We ran transition-state theory on HSE06-D3(BJ)//r2SCAN+rVV10 on the reaction BuSH → SBu* + H* (by S-H scission, opening one of the surface's Si-O bonds; BuSH = butanethiol) on SiO2(101) in the α-cristobalite phase functionalized with Si-H groups at 4.9 nm⁻² (1.63 nm² cell, gas at 10 Pa) (remark: r2SCAN+rVV10 missed its lab check on sticking probabilities; the product can fall back, so it assumes a further step that takes 1 s; with estimated vibrations) and found that its log10 of the net rate per site in s⁻¹, ignoring competing reactions (150 °C) is -24.3, its log10 of the net rate per site in s⁻¹, ignoring competing reactions (250 °C) is -22.3, its log10 of the net rate per site in s⁻¹, ignoring competing reactions (350 °C) is -21.0 and its log10 of the net rate per site in s⁻¹, ignoring competing reactions (450 °C) is -20.0.
We ran transition-state theory on r2SCAN+rVV10 on the reaction C3H9Si* + H2O → C3H10OSi + H* at a full inhibitor layer of (dimethylamino)trimethylsilane (bound by SiMe3(NMe2) + H* → SiC3H9* + C2H7N; 2.0 per nm²) on beta-Si3N4 (0001) with 6.0 OH and 6.0 NH groups per nm² (1.50 nm² cell, gas at 10 Pa) (remark: this method missed its lab check on layers' densities and losses; the slab has a lower form) and found that its log10 of the net rate per site in s⁻¹, ignoring competing reactions (150 °C) is -12.8, its log10 of the net rate per site in s⁻¹, ignoring competing reactions (250 °C) is -10.3, its log10 of the net rate per site in s⁻¹, ignoring competing reactions (350 °C) is -8.6 and its log10 of the net rate per site in s⁻¹, ignoring competing reactions (450 °C) is -7.3.
When the reaction Ru(EtCp)2 → C14H17Ru* + H* (by C-H scission; Ru(EtCp)2 = bis(ethylcyclopentadienyl)ruthenium) at a full inhibitor layer of butanethiol (bound by BuSH → C4H9* + S* + ½ H2; 2.7 per nm²), less one molecule per cell, on W(110) (clean surface) (1.48 nm² cell, gas at 10 Pa) is calculated with transition-state theory on r2SCAN+rVV10 (remark: not checked against measurements; a spectator ligand has slipped on or left its metal; assumes that the H is carried off; no path to this product was searched; with estimated vibrations), the log10 of the net rate per site in s⁻¹, ignoring competing reactions (150 °C) is 1.0, the log10 of the net rate per site in s⁻¹, ignoring competing reactions (250 °C) is 3.3 and the log10 of the net rate per site in s⁻¹, ignoring competing reactions (350 °C) is 4.0.
We ran transition-state theory on HSE06-D3(BJ)//r2SCAN+rVV10 on the reaction C4H10O3P* + H2 → BuPO3H2 + H* at a full inhibitor layer of butylphosphonic acid (bound by BuPO3H2 + OH* → PC4H10O3* + H2O; 5.4 per nm²) on amorphous Al2O3 surface bearing 7.2 OH groups per nm² (1.11 nm² cell, gas at 10 Pa) (remark: r2SCAN+rVV10 missed its lab check on layers' densities and losses; a higher saddle may lie on the way; one patch of a glass that a learned potential made; other bonds change too; the loss may only thin the layer; the reference surface relaxed to a lower form; the slab has a lower form) and found that its log10 of the net rate per site in s⁻¹, ignoring competing reactions (150 °C) is -20.2, its log10 of the net rate per site in s⁻¹, ignoring competing reactions (250 °C) is -15.3, its log10 of the net rate per site in s⁻¹, ignoring competing reactions (350 °C) is -12.4 and its log10 of the net rate per site in s⁻¹, ignoring competing reactions (450 °C) is -10.3.
We ran transition-state theory on ωB97M-V//r2SCAN+rVV10 on the reaction Si(nPr)(OMe)3 → Si(nPr)(OMe)2* + OMe* (with further changes of bonds; Si(nPr)(OMe)3 = trimethoxy(propyl)silane) on amorphous HfO2 surface bearing 6.7 OH groups per nm² (1.19 nm² cell, gas at 10 Pa) (remark: r2SCAN+rVV10 missed its lab check on sticking probabilities; a lower path may exist; one patch of a glass that a learned potential made; other bonds change too; the product can fall back, so it assumes a further step that takes 1 s; with estimated vibrations) and found that its log10 of the net rate per site in s⁻¹, ignoring competing reactions (150 °C) is -0.4, its log10 of the net rate per site in s⁻¹, ignoring competing reactions (250 °C) is -0.4, its log10 of the net rate per site in s⁻¹, ignoring competing reactions (350 °C) is -3.3 and its log10 of the net rate per site in s⁻¹, ignoring competing reactions (450 °C) is -5.5.
When the reaction [C2H5O]* + Ru(dmbd)(CO)3 → [C2H5O]Ru(dmbd)(CO)2* + CO (Ru(dmbd)(CO)3 = tricarbonyl(2,3-dimethylbutadiene)ruthenium) at a full inhibitor layer of ethanol (bound by EtOH → C2H5O* + ½ H2; 5.7 per nm²), less one molecule per cell, on Ru(0001) (clean surface) (1.57 nm² cell, gas at 10 Pa) is calculated with transition-state theory on r2SCAN+rVV10 (remark: not checked against measurements; from a constrained structure, not a true saddle; the top may be a constrained point on the way into the layer; with estimated vibrations), the log10 of the net rate per site in s⁻¹, ignoring competing reactions (150 °C) is -10.8, the log10 of the net rate per site in s⁻¹, ignoring competing reactions (250 °C) is -9.2 and the log10 of the net rate per site in s⁻¹, ignoring competing reactions (350 °C) is -8.1.